| formula | space group | case | functional | remark | result |
|---|---|---|---|---|---|
| bare NiSi(010), in the setting Pnma, whose b is the shortest axis | - | N atom (bonded to 2 C and Ta, and to Ni of the surface) of intact adsorbed Ta(NtBu)(NEt2)3, coverage 0.44 per nm² | r2SCAN on r2SCAN+rVV10 geometries | the thin slab distorts; the surface is metastable, as it has a lower form | Bader charge of N (ground state) -1.20 e; Bader charge of N (with the core hole, counting its charge) -1.16 e; adsorbate's gain of Bader electrons with the core hole (which overstates the charge transfer) 0.52 |
| ZrN | Fm-3m | germanium diffusion by exchange with a vacancy, occupying the N lattice site, associated with a missing N atom | PBEsol on r2SCAN geometries | the same calculation in r2SCAN missed its lab check | activation energy of diffusion at a fixed vacancy concentration 3.32 eV |
| the gas-phase ion-pair formation e⁻ + TeCl(SMe) → TeCl⁻ + SMe⁺ (rearranged) + e⁻ | - | - | PBE0-D3(BJ)//ωB97X-D3(BJ) | not checked against measurements | thermochemical threshold energy at 0 K 7.99 eV |
| SnO2 in non-crystalline form | - | one H2O molecule, solute at rest in its lowest-energy site in one amorphous cell, centred 1.91 Å from the nearest atom of the solute-free host, minimum solute–host separation r(H–O) = 1.34 Å | r2SCAN+rVV10 | a learned potential made the glass; for the intact gas, which may also react with the glass | harmonic wavenumber of the guest with the glass held still (highest mode) 3040 cm-1; harmonic wavenumber of the guest with the glass held still (2nd highest mode) 1910 cm-1; harmonic wavenumber of the guest with the glass held still (3rd highest mode) 1620 cm-1; harmonic wavenumber of the guest with the glass held still (4th highest mode) 1260 cm-1; harmonic wavenumber of the guest with the glass held still (5th highest mode) 1010 cm-1; harmonic wavenumber of the guest with the glass held still (6th highest mode) 890 cm-1 |
| AlGaSSe2 in a single α-In2Se3-type layer with bottom-up stacking Se, Al, S, Ga, Se | - | polar AbBaC arrangement on the lattice of the polar form, which has its tetrahedrally coordinated metal below | r2SCAN meta-GGA | not checked against measurements; the polar form is unstable | energy relative to the polar form 1.67 meV per 5-atom cell |
| gas-phase abstraction pathway from WOCl4 + GeH3 to WOCl3 + GeH3Cl | - | - | ωB97M-V//ωB97X-D3(BJ) | this method missed its lab check on transition metals' reaction enthalpies; strong spin-orbit coupling is left out | reaction enthalpy at 298 K -137.9 kJ/mol; Gibbs energy of reaction at 100 °C and 1 bar -149.2 kJ/mol; Gibbs energy of reaction at 200 °C and 1 bar -151.8 kJ/mol; Gibbs energy of reaction at 300 °C and 1 bar -154.2 kJ/mol; Gibbs energy of reaction at 400 °C and 1 bar -156.6 kJ/mol |
| diamond-cubic Ge | - | zinc interstitial defect (Zn_i), at the measured lattice, charge +1, spin 1/2, about Td symmetry, nucleus: Zn with 10 Ge at 2.56 to 2.88 Å, part of the defect and with the most spin | HSE06 hybrid DFT | probably depends on the cell's size | quadrupole coupling eQVzz/h of ⁶⁷Zn 0.00 MHz; net spin on the atom (in its Voronoi cell) 0.245 electrons; net s spin on the atom (in its PAW sphere) 0.186 electrons; net p spin on the atom (in its PAW sphere) 0.009 electrons; net d spin on the atom (in its PAW sphere) -0.004 electrons |
| In-Zn-O in the amorphous phase (In:Zn at. ratio 1:5) | - | In atom (bonded to 5 O; 3.62 Å from the defect) at interstitial H (charge -1; as H on metal; nearest metals Zn at 1.7 Å, Zn at 1.8 Å, Zn at 2.2 Å, Zn at 2.7 Å and Zn at 2.7 Å) | HSE06 on r2SCAN geometries | such values missed their lab check, which had only other elements; a learned potential made the glass; usually not the lowest form at this charge | quadrupole coupling C_Q of ¹¹⁵In -193 MHz |
| cleavage of the Si–N bond by HF in water for the SiF3-N(CH3)2 cluster model of SiCN | - | explicit solvation by 3 further H2O, 1 mol dm⁻³ etchant, associative mechanism as an alternative to the lowest route found | ωB97M-V/C-PCM//B3LYP-D4 | this method missed its lab check; rough, as a constrained structure stands in for a saddle; ωB97M-V's Si-N barriers are far below those from measured etch rates | Gibbs energy barrier at 25 °C (largest rise from the reactants or any minimum reached first) 58.7 kJ/mol |
| monoclinic HfO2(-111) hydroxylated to 2.3 bridged and 2.3 terminal OH groups/nm² | - | O atom (bonded to C; one of 3 alike) of intact adsorbed dicobalt hexacarbonyl tert-butylacetylene, adsorption density 0.76 nm⁻² | r2SCAN+rVV10 | - | bond length O-C 1.14 Å; height above the adsorbate-free surface's top heavy atom 4.4 Å |
| bare Ag(111) | - | ordered monolayer of the alkyne C12H5F17 (R-C≡CH → RCC* + ½ H2, R = 1H,1H,2H,2H-perfluorodecyl), 3.47 molecules per nm², 1 per cell | rev-vdW-DF2 | not checked against measurements | reaction energy per molecule (from the uncoated surface and the gas, negative if favourable) -0.74 eV; reaction energy per area (from the uncoated surface and the gas, negative if favourable) -2.6 eV/nm²; work function of the uncoated surface 4.76 eV |
| Ni | Fm-3m | fully relaxed (111)[1-10] shear deformation | GGA-PBEsol | - | distance between the Ni-Ni neighbours that the load stretches most (at 14% shear strain) 2.629 Å; distance between the Ni-Ni neighbours that the load stretches most (at 15.8% shear strain) 2.658 Å; distance between the Ni-Ni neighbours that the load stretches most (at 17.5% shear strain) 2.688 Å |
| clean Co(0001) | - | surface Co atom (bonded to 9 Co, and to C and O of the adsorbate; level with the adsorbate-free surface's top heavy atom) beside intact adsorbed CF3COOH, adsorption density 1.19 nm⁻² | r2SCAN+rVV10 | - | shortest bond length Co-Co 2.39 Å; longest bond length Co-Co 2.62 Å; bond length Co-C (to the adsorbate) 1.92 Å; bond length Co-O (to the adsorbate) 2.23 Å |
| solid Cr(C14H16)(CO)3 (C14H16 has SMILES C=C(C)CC1=C(C)Cc2ccccc21) | - | molecular crystal, sp. gr. P21/c, Z(primitive) = 4 | r2SCAN-D4//rev-vdW-DF2 | the same calculation in rev-vdW-DF2 missed its lab check on differences between like compounds | static sublimation energy (no vibrations) 124.0 kJ/mol; sublimation enthalpy at 298 K (estimated as the static energy minus 2RT) 119.1 kJ/mol; D4 dispersion part of the static sublimation energy 68.4 kJ/mol |
| rutile GeO2 | P42/mnm | Au on Ge's site, net spin 1 μB at charge 0 and 2 μB at charge -1 | DD-r2SCAN | from an extrapolated curve; such barriers missed their lab check, and real ones can be far lower | classical capture barrier from the configuration-coordinate curves (hole capture at charge -1) 0.80 eV |
| α-Al2O3(0001) slab with a fluorinated surface holding 10.2 F per nm² | - | ligand transfer F* + SiCl4 → Cl* + SiFCl3, which hands Cl to a top Al atom (originally bonded to 2 O and 2 F; already with 1 Cl in place of as many F), simulation cell with a 1.37 nm² cross-section parallel to the surface | ωB97M-V//r2SCAN+rVV10 | not checked against measurements; the starting surface has a lower form | adsorption energy before reaction (negative if bound) -0.40 eV; reaction energy (from the separated reactants to the adsorbed products, before desorption) 0.31 eV; reaction energy (from the separated reactants to the separated products, in the surface's lowest form found) 0.71 eV |
| clean (10-10)-oriented AlN surface | - | reacted Cl2 (split into Cl (on Al) and Cl (on N)), adsorption density 1.08 nm⁻² | r2SCAN on r2SCAN+rVV10 geometries | other products may be lower | shift of the vacuum level by the adsorbate (relative to the adsorbate-free surface) 0.59 eV |
| reaction MoO2(acac)2* → MoO2(CH3C(O)CC(CH3)O)(acac)* + H* on Mo(110) precovered with 9.1 NH per nm² | - | 1.75 nm² cell, acac: acetylacetonate | rev-vdW-DF2 | this method missed its lab check on clean surfaces' barriers; the layer rearranges into a higher form than its reference, and a lower one may exist; the layer has a lower arrangement that the search missed | activation barrier from the adsorbed reactant 0.78 eV |
| bare hexagonal La2O3(0001) | - | ordered monolayer of the sulfonic acid C10H5F17O3S (R-SO3H → RSO3* + H*, R = 1H,1H,2H,2H-perfluorodecyl, H* on a surface anion), 1-molecule cell, 2.49 molecules/nm² | rev-vdW-DF2 | includes a rearrangement of the surface | number of gauche bonds in the tails 0 per cell; mean number of bonds to the surface 6 per molecule; mean bond length from the molecule's O to the surface's La 2.97 Å |
| clean GaAs(001)-c(4×4)α | - | reaction Sb(CH3)3(g) → Sb(CH3)2* + CH3* (dissociative adsorption; Sb(CH3)2 goes to the Ga atom and CH3 to the As atom) at the two atoms of one dimer (bare Ga and bare As), the dimer is the middle one of its block, 1.28 nm² cell | r2SCAN+rVV10 | not checked against measurements | adsorption energy before reaction (negative if bound) -1.19 eV; reaction energy (from the separated reactants to the product) -1.13 eV |
| InGaZnO4 | P2/m | vanadium-for-gallium substitution, Ga and Zn ordered in rows, charge 0, spin 1, about Cs symmetry, nucleus: Ga with 5 O at 1.87 to 2.15 Å, 3.09 Å from the atom with the most spin | PBEsol on HSE06 geometries | the isotropic part lacks core polarization | isotropic ⁶⁹Ga hyperfine coupling a 108 MHz; axial ⁶⁹Ga hyperfine coupling b (A∥ = a + 2b) 1.22 MHz |
| orthorhombic Hf0.5Zr0.5O2(100) slab supported on non-crystalline SiO2 | - | Zr atom (bonded to 6 O at 2.04 to 2.28 Å; 3.8 Å from the defect's centre; 1.4 Å into the orthorhombic Hf0.5Zr0.5O2 from the interface) at an O vacancy with added H (charge +3; 1.4 Å into the amorphous SiO2 from the interface) in a stack | PBEsol ΔSCF on HSE06 geometries | atoms' shifts narrowly missed their lab check; one small model of the interface; the alloy is an ordered stand-in; includes a wider rearrangement of the stack; atoms move off their sites; the passivant doesn't stay bonded at the defect | core-level Zr 3d binding-energy shift (relative to the same atom without the defect) 1.13 eV; initial-state part of the Zr 3d shift (relative to the same atom without the defect) 1.15 eV; final-state (screening) part of the Zr 3d shift (relative to the same atom without the defect) -0.02 eV |
| a-SiO2 with 4.1 surface OH sites per nm² | - | band of the symmetric Si-O stretch of O bonded to two Si (mixed with the motion of the slab's own bonds; rock of CH2 bonded to C and Si; one mode per cell) at the reacting site before the step O-H* + O-Si(nPr)Cl2* → (O)2Si(nPr)Cl* + HCl (earlier: Si(nPr)Cl3 binds at O-H and loses Cl as HCl), cell covering 1.5 square nanometres | GGA-PBEsol | not checked against measurements; one small patch, and a learned potential made the glass; less sure, as it couples to atoms that were held | infrared intensity (per cell, field normal to the surface) 19 km/mol |
| elementary step SiF4* → SiF3* + F* on the Si termination of TaSi2(10-12) at 3.9 nm⁻² Cl precoverage | - | 1.53 nm² of surface per periodic cell | harmonic transition-state theory on r2SCAN+rVV10//rev-vdW-DF2 | the same calculation in rev-vdW-DF2 missed its lab check on clean surfaces' barriers | log10 of the forward rate constant in s⁻¹ (200 °C) 6.2; log10 of the forward rate constant in s⁻¹ (300 °C) 7.2; log10 of the forward rate constant in s⁻¹ (400 °C) 7.8; log10 of the backward rate constant in s⁻¹ (300 °C, per site at unit coverages) 3.4; log10 of the reaction probability per collision from the gas (300 °C, if the layer doesn't block it) -5.2 |